First-principles data

Within r²SCAN, V_O near the a-SiO2/a-InGaZnO4 interface (3.1 Å into the amorphous InGaZnO4 from interface 2) (remark: one site in one model; shallow levels aren't counted; a lower structure may be missing) is found to have a stable charge state at the VBM of amorphous InGaZnO4 of 2 e and a q(EF = E_CBM), a-InGaZnO4 of 0.00 e.